Simulation summary

The Cu<sub>Mn</sub> defect in GaNiMn in P6<sub>3</sub>/mmc (1/12 substitution) was studied in PET-OMat-S (machine-learned potential), where its substitution energy equals 0.33 eV.
Within DFT-PBE, Si substituting for N (site 1 of 6) in In5AlN6 in P3m1 (1 in 18) is found to have a substitution energy of 2.95 eV.
The Ca<sub>K</sub> defect (14-fold site) in K<sub>2</sub>H<sub>4</sub>PN in Pm (1/8 substitution) was studied in DFT-PBE, where its substitution energy equals -0.18 eV.
The N<sub>O</sub> defect in eta-carbide-type Pd<sub>2</sub>Zr<sub>4</sub>O (1/4 substitution) was studied in SevenNet-l3i5 (machine-learned potential), where its substitution energy equals 1.69 eV.